amorphous InGaZnO4 of low density (5.53 g/cm³), Ga atom (bonded to 4 O at 1.83 to 1.87 Å), defect-free, quenched sample 4 | LAK on r²SCAN geometries (remark: such values missed their lab check; a learned potential made the glass) | nuclear quadrupole coupling constant C_Q of ⁷¹Ga: -5.2 MHz